1. tetragonal ZrHf3Pb2Ba2O12 in P-4m2: SCAN (remark: doubtful: it includes the strain energy of another functional's geometry) ΔH_mix relative to BaPbHf2O6 (Fm-3m) and BaPbZr2O6 (Fm-3m) 0.037 meV atom⁻¹